DFT results

r²SCAN run on SrGa2Si2O8 (P21/c) finished: one-dimensional rms displacement of Sr atoms at 0 K = 0.043 angstrom, one-dimensional rms displacement of Ga atoms at 0 K = 0.038 angstrom, one-dimensional rms displacement of Si atoms at 0 K = 0.042 angstrom, one-dimensional rms displacement of O atoms at 0 K = 0.059 angstrom
r2SCAN+rVV10 run on barium zinc antimonide (BaZn2Sb2) (Pnma, #62) finished: one-dimensional rms displacement of Ba atoms at 0 K = 0.044 angstrom, one-dimensional rms displacement of Zn atoms at 0 K = 0.051 angstrom, one-dimensional rms displacement of Sb atoms at 0 K = 0.040 angstrom
r²SCAN run on ordered Hf0.5Zr0.5O2 (I41/a, #88) finished: one-dimensional rms displacement of Hf atoms at 0 K = 0.029 angstrom, one-dimensional rms displacement of Zr atoms at 0 K = 0.034 angstrom, one-dimensional rms displacement of O atoms at 0 K = 0.055 angstrom
r²SCAN run on VCu3Te2Se2 (Cmm2, #35) finished: one-dimensional rms displacement of Cu atoms at 0 K = 0.049 angstrom, one-dimensional rms displacement of V atoms at 0 K = 0.040 angstrom, one-dimensional rms displacement of Te atoms at 0 K = 0.039 angstrom, one-dimensional rms displacement of Se atoms at 0 K = 0.042 angstrom
r²SCAN run on O3-type CrNaS2 (R-3m, #166) finished: one-dimensional rms displacement of Na atoms at 0 K = 0.068 angstrom, one-dimensional rms displacement of Cr atoms at 0 K = 0.041 angstrom, one-dimensional rms displacement of S atoms at 0 K = 0.049 angstrom
r²SCAN run on calcium platinum gallium oxide (Ca2PtGaO6) (P21/c, #14) finished: one-dimensional rms displacement of Ca atoms at 0 K = 0.047 angstrom, one-dimensional rms displacement of Pt atoms at 0 K = 0.025 angstrom, one-dimensional rms displacement of Ga atoms at 0 K = 0.036 angstrom, one-dimensional rms displacement of O atoms at 0 K = 0.055 angstrom
r²SCAN run on ZnBa2Ge2OS6 (P-421m, #113) finished: one-dimensional rms displacement of Ba atoms at 0 K = 0.041 angstrom, one-dimensional rms displacement of Zn atoms at 0 K = 0.048 angstrom, one-dimensional rms displacement of Ge atoms at 0 K = 0.041 angstrom, one-dimensional rms displacement of O atoms at 0 K = 0.063 angstrom, one-dimensional rms displacement of S atoms at 0 K = 0.055 angstrom
r²SCAN run on Mg4NF5 (C2/m, #12) finished: one-dimensional rms displacement of Mg atoms at 0 K = 0.052 angstrom, one-dimensional rms displacement of N atoms at 0 K = 0.051 angstrom, one-dimensional rms displacement of F atoms at 0 K = 0.062 angstrom
r2SCAN+U run on NiTi3V2P6O24 (R3, #146) finished: one-dimensional rms displacement of Ni atoms at 0 K = 0.039 angstrom, one-dimensional rms displacement of Ti atoms at 0 K = 0.038 angstrom, one-dimensional rms displacement of V atoms at 0 K = 0.041 angstrom, one-dimensional rms displacement of P atoms at 0 K = 0.038 angstrom, one-dimensional rms displacement of O atoms at 0 K = 0.058 angstrom
r2SCAN+rVV10 run on antifluorite K2Se (Fm-3m) finished: one-dimensional rms displacement of K atoms at 0 K = 0.066 angstrom, one-dimensional rms displacement of Se atoms at 0 K = 0.052 angstrom
r²SCAN run on Heusler AlTiCo2 finished: one-dimensional rms displacement of Co atoms at 0 K = 0.038 angstrom, one-dimensional rms displacement of Ti atoms at 0 K = 0.038 angstrom, one-dimensional rms displacement of Al atoms at 0 K = 0.046 angstrom
r²SCAN run on orthorhombic GaLaO3 finished: one-dimensional rms displacement of La atoms at 0 K = 0.033 angstrom, one-dimensional rms displacement of Ga atoms at 0 K = 0.034 angstrom, one-dimensional rms displacement of O atoms at 0 K = 0.057 angstrom